Computed values

formula  symmetry  method  bulk modulus [GPa]
Pd9TaTi6  P4/mmm  r2SCAN meta-GGA  173
Sc3O2Se2  R-3m  r2SCAN meta-GGA  111
Ni2O6PbSn  R3  r2SCAN+U  172
MgAs2O6  P-31m  DFT (PBEsol)  141
BiO6Sb3  Pnma  r2SCAN meta-GGA  20
F6GaLu  R-3  r2SCAN meta-GGA  14
CdS5Zn4  P3m1  r2SCAN+rVV10  76
Au4Cd2In  I4/mmm  r2SCAN meta-GGA  99